When Mg4PdZn [#12] (+1% uniaxial deformation along [010], cell otherwise fixed) is calculated with DFT (LDA), the near-Fermi-level density of states (DOS, window half-width ≈ 0.2 eV) is 0.283 states/eV per atom.